DFT results

Within HSE06 on r2SCAN geometries, an O atom (bonded to 1 In and 2 Ga; 3.27 Å from the defect) at an O vacancy (charge +2; the missing O was bonded to 3 In and 1 Ga; nearest metals In at 2.4 Å, In at 2.4 Å, In at 2.7 Å, Ga at 3.0 Å and Ga at 3.5 Å) in amorphous In-Ga oxide (In:Ga = 3:1) (remark: such values missed their lab check; a learned potential made the glass; includes a lasting rearrangement of the glass) is found to have a quadrupole coupling C_Q of ¹⁷O of 6.23 MHz.
Within one-shot HSE06 on r2SCAN+rVV10 orbitals and geometries, an unsupported 5-cation-layer (111) slab cleaved from ferroelectric o-HfO₂ (Pca21) (polar axis c, in-plane lattice relaxed, with areas as cut, with 1 × (OH⁻ added on the positive face and H⁺ added on the negative face) per 45 Å² cell) (remark: not checked against measurements; sensitive to the arrangement of H; the k-mesh can miss a band edge) is found to have an electron affinity (from the bulk band edge, polarization's positive face) of 1.15 eV and an electron affinity (from the bulk band edge, polarization's negative face) of 1.11 eV.
Ba₃Al₂Ge₂ [Immm, no. 71] (r2SCAN structure, axes a < b < c) was studied in r2SCAN+SOC, where its product ρλ of resistivity and mean free path (constant mean free path, along a) equals 24.0 ×10⁻¹⁶ Ω m², its product ρλ of resistivity and mean free path (constant mean free path, along b) equals 43.6 ×10⁻¹⁶ Ω m², its product ρλ of resistivity and mean free path (constant mean free path, along c) equals 466 ×10⁻¹⁶ Ω m² and its product ρλ of resistivity and mean free path (constant mean free path, from the conductivity's mean over directions) equals 44.9 ×10⁻¹⁶ Ω m².
Within r2SCAN+rVV10, the etch step CH3Cl(g) → CH3 (on 1 O) + Cl (on 1 Ti) (CH3Cl breaking its C-Cl bond) on bare rutile TiO2(110) (1.15 nm² cell) (remark: sensitive to the slab's thickness) is found to have a Bader charge of the reacting Ti atom at the transition state of 2.34 e, a Bader charge of the reacting O atom at the transition state of -1.05 e, a Bader charge of the reacting C atom at the transition state of 0.13 e and a Bader charge of the reacting Cl atom at the transition state of -0.52 e.
An O atom (bonded to 2 Hf at 2.01 to 2.11 Å and 1 Ga at 2.09 Å; 0.4 Å into the amorphous InGaZnO4 from the interface) in a stack of amorphous HfO2 on amorphous InGaZnO4 was studied in hybrid DFT (HSE06) (remark: one small model of the interface), where its intrinsic-atomic-orbital (IAO) charge of O (ground state) equals -0.78 e.
Within ωB97M-V//ωB97X-D3(BJ), the gas-phase dissociative electron attachment e⁻ + SiHBr2 → SiBr2 + H⁻ (remark: not checked against measurements) is found to have a thermochemical threshold energy at 0 K of 1.12 eV.
Within transition-state theory on rev-vdW-DF2//r2SCAN+rVV10, the reaction WF6 → WF5* + F* at a full inhibitor layer of aniline (bound by aniline + OH* → C6H6N* + H2O; 4.5 per nm²), less one molecule per cell, on amorphous Al2O3 with 7.2 OH per nm² (1.11 nm² cell, gas at 10 Pa) (remark: not checked against measurements; an unconfirmed saddle; one patch of a glass that a learned potential made; the slab has a lower form; with estimated vibrations) is found to have a log10 of the rate constant of the reaction from the adsorbed state in s⁻¹ (400 °C) of -0.4.
An In atom (with a share of the trapped electrons; neighbours O at 2.10, 2.13, 2.19 and 2.21 Å; nearest metal Zn at 2.91 Å; 2.13 Å from the defect) at an O vacancy holding one H (charge -1; as H on metal; the missing O was bonded to 4 In; nearest metals In at 1.9 Å, In at 2.1 Å, In at 2.3 Å, In at 2.6 Å and Zn at 3.1 Å) in non-crystalline In-Zn oxide of metal composition In:Zn = 1:1 was studied in DFT (r2SCAN) (remark: a learned potential made the glass; it may ionize in a larger cell; metals trap two of the electrons, and in HSE06 such forms are almost never as stable as charge +1), where its gain of s electrons in the atom's sphere (relative to the same atom without the defect) equals 0.05.
Within r2SCAN-D4/SMD//B3LYP-D4, the aqueous cleavage of the Si-N bond of Si(NH2)(OH)2-N(SiH3)2 (a cluster model of silicon nitride) by F⁻ (3 further explicit waters, etchant at 1 mol/L, associative path) (remark: this method missed its lab check; the change with temperature is unreliable; ωB97M-V's Si-N barriers are far below those from measured etch rates) is found to have a log10 of the Eyring rate per bond in s⁻¹ (80 °C, 1 mol/L of etchant) of 1.1.
*BBB → *B2 + *B on theta-CuAl₂(001) (Al-terminated) was studied in r2SCAN+rVV10//rev-vdW-DF2 (remark: the same calculation in rev-vdW-DF2 missed its lab check; the saddle has no imaginary mode on a rigid slab), where its activation barrier from the adsorbed reactant equals 0.83 eV.
Within DFT (r2SCAN), an O atom (bonded to 4 In; 3.68 Å from the defect) at an O vacancy (charge 0; the missing O was bonded to 3 In; nearest metals In at 1.7 Å, In at 2.1 Å, In at 2.3 Å, In at 3.3 Å and In at 4.0 Å) in amorphous form of In₂O₃ (remark: such values missed their lab check; a learned potential made the glass; the structure isn't a minimum in HSE06; it may ionize in a larger cell) is found to have a quadrupole coupling C_Q of ¹⁷O of 4.52 MHz and a field-gradient asymmetry η of 0.53.
the gas-phase dissociative ionization e⁻ + AlH(NH2)2 → Al(NH2)2⁺ + H + 2 e⁻ was studied in ωB97M-V//ωB97X-D3(BJ) (remark: not checked against measurements), where its thermochemical threshold energy at 0 K equals 10.30 eV.
the intermediate in the aqueous cleavage of the Si-Br bond of SiH(SiH3)2-Br (a cluster model of silicon after a halogen's etch) by acid hydrolysis with H3O⁺ (3 further explicit waters, etchant at 1 mol/L, associative path; at this point: adduct) was studied in ωB97M-V/SMD//B3LYP-D4, where its Si-Br Wiberg bond order (bond to the leaving group) equals 0.45, its intrinsic atomic orbital charge on the central Si equals 0.47 e, its intrinsic atomic orbital charge on the leaving Br equals -0.61 e and its Si-O Wiberg bond order (new bond) equals 0.36.
Within optB88-vdW//rev-vdW-DF2, the decomposition of surface-bound SiF₂ to surface-bound SiF and fluorine adatom on Ir(111) (remark: not checked against measurements) is found to have a reaction energy (each species adsorbed separately) of 1.25 eV.
Within PBE0-D3(BJ), the gas-phase reaction ZrCpH3 → ZrCpH2 + H is found to have a Zr-H distance to the leaving ligand in the reactant of 1.865 Å, a total Wiberg-Mayer bond order to the leaving ligand of 0.85, a relaxed force constant of the bond that breaks of 150 N/m, a Bader charge on the leaving ligand in the reactant of -0.56 e and an electronic dissociation energy to unrelaxed fragments of 312 kJ/mol.
Within r2SCAN with semicore states, an In atom (bonded to 5 O at 2.03 to 2.19 Å) in amorphous phase of In-Ga-Zn-O with 2:1:2 cation stoichiometry (defect-free, quenched sample 1) (remark: such values missed their lab check, which had only other elements; a learned potential made the glass) is found to have a quadrupole coupling C_Q of ¹¹⁵In of 161 MHz.
the gas-phase dissociative electron attachment e⁻ + InMe(NHMe) → In(NHMe) + CH3⁻ was studied in PBE0-D3(BJ)//ωB97X-D3(BJ) (remark: not checked against measurements), where its thermochemical threshold energy at 0 K equals 0.91 eV.
Within HSE06-D3(BJ) on r2SCAN+rVV10 geometries, a 5-layer stack of MoS2 in AbA CaC AbA CaC AcA stacking (sites lettered from the bottom, anions in capitals) (remark: not checked against measurements) is found to have an electrostatic potential step (vacuum above minus below) of 50.7 mV and an out-of-plane 2D polarization (positive upward) of 0.449 pC/m.
I⁻ formation from gas-phase CF₂BrI⁻ by neutral loss of CF₂Br was studied in ωB97M-V//ωB97X-D3(BJ) (remark: not checked against measurements), where its dissociation energy at 0 K equals 0.60 eV.
Within r2SCAN-D4/SMD//B3LYP-D4, aqueous-phase Si–Br bond breaking induced by the HF₂⁻ ion in SiH(SiH₃)₂–Br (model cluster for halogen-etched silicon) (3 further explicit waters, etchant at 1 mol/L, associative path) (remark: this method missed its lab check; the change with temperature is unreliable) is found to have a log10 of the Eyring rate per bond in s⁻¹ (80 °C, 1 mol/L of etchant) of 3.5.
Within RPBE-D3//r2SCAN+rVV10, EtSH adsorbed on Si(100)-(2×1), with one H on each dimer atom (coverage 0.85 per nm², intact) (remark: not checked against measurements) is found to have an adsorption energy (negative if bound) of -0.27 eV.
Within r2SCAN+rVV10, one Ne atom in organosilicate glass (SiCOH) with CH2 as a quarter of its bridges (modelled as Si32C16O48H32) (at one cell's lowest site, centred 2.53 Å from the nearest atom of the undisturbed glass, closest contact Ne to H 2.58 Å, at rest) (remark: the glass is a bond-switching model) is found to have a Bader charge of Ne of -0.02 e, a largest displacement of an atom of the glass of 0.07 Å and a strain energy of the glass of 0.00 eV.
the gas-phase reaction e + AlHBr → AlBr + H⁺ + 2e was studied in CCSD(T)//ωB97X-D3(BJ) (remark: not checked against measurements), where its thermochemical threshold energy at 0 K equals 15.10 eV.
Titanium replacing aluminum at the intrinsic stacking fault on the (111) plane in AlAs [F4̄3m, no. 216] (charge +1) was studied in HSE06 on r2SCAN geometries (remark: not checked against measurements), where its segregation energy (on the site nearest the fault plane, negative if bound, from the side of the polar fault on which the guest's energy is lower) equals -0.017 eV.
Mo₃S₃Br [R3̄, no. 148] (r2SCAN structure) was studied in LAK, where its product ρλ of resistivity and mean free path (constant mean free path, along a) equals 36.3 ×10⁻¹⁶ Ω m², its product ρλ of resistivity and mean free path (constant mean free path, along c) equals 40.1 ×10⁻¹⁶ Ω m² and its product ρλ of resistivity and mean free path (constant mean free path, from the conductivity's mean over directions) equals 37.5 ×10⁻¹⁶ Ω m².
Within scalar-relativistic MP2, an isolated pair of neutral B and Fe atoms (lowest electronic state found, classical scattering by the repulsive part of the potential, by centre-of-mass energy) (remark: not checked against measurements; far from CCSD(T), as second order isn't enough) is found to have a momentum-transfer cross section (at 100 eV) of 1.71 Å², a momentum-transfer cross section (at 300 eV) of 0.979 Å², a momentum-transfer cross section (at 1000 eV) of 0.430 Å² and a momentum-transfer cross section (at 3000 eV) of 0.174 Å².
An In atom (neighbours O at 2.07, 2.11, 2.12, 2.20 and 2.37 Å; nearest metal Zn at 3.02 Å; 2.43 Å from the defect) at an O vacancy (charge +1; the missing O was bonded to 4 In; nearest metals In at 1.9 Å, In at 2.2 Å, In at 2.3 Å, In at 2.4 Å and Ga at 3.4 Å) in amorphous phase of In-Ga-Zn-O with 3:1:2 cation stoichiometry was studied in LAK on r2SCAN geometries (remark: not checked against measurements; a learned potential made the glass; it may ionize in a larger cell; the isotropic part lacks core polarization), where its isotropic ¹¹⁵In hyperfine coupling equals 237 MHz, its principal ¹¹⁵In hyperfine value (smallest in size) equals 224 MHz, its principal ¹¹⁵In hyperfine value (middle in size) equals 226 MHz and its principal ¹¹⁵In hyperfine value (largest in size) equals 260 MHz.
half-Heusler MgPtSb [F4̄3m, no. 216] (r2SCAN structure) was studied in LAK, where its mean Fermi velocity equals 9.40 ×10⁵ m/s.
Within r2SCAN-D4//PBE0-D3(BJ), the gas-phase reaction Ta(tBu)Cl4 → TaHCl4 + Me2C=CH2 (remark: not checked against measurements; the saddle lies below the separated products) is found to have an activation enthalpy at 298 K (one step) of 85.7 kJ/mol.
Within r2SCAN+rVV10//rev-vdW-DF2, the reaction CC(O)CO* → CCO* + CO* on Mo(111) (remark: the same calculation in rev-vdW-DF2 missed its lab check) is found to have an activation barrier from the adsorbed reactant of 0.63 eV.
MoCl₅ + SiH(CH₃)₃ → MoHCl₄ + SiCl(CH₃)₃ (gas-phase ligand exchange) was studied in PW6B95-D3(BJ)//ωB97X-D3(BJ) (remark: not checked against measurements), where its activation enthalpy at 298 K (from separated reactants, doublet path) equals 11.0 kJ/mol.
Al in place of one Cu atom 3.6 Å below the Cu(100) surface was studied in rev-vdW-DF2, where its height of Al above the clean surface's top atoms equals -3.52 Å, its displacement of Al from the lattice site equals 0.04 Å, its distance from Al to the nearest Cu equals 2.56 Å, its Bader charge of Al equals 1.54 e and its largest displacement of a host atom equals 0.08 Å.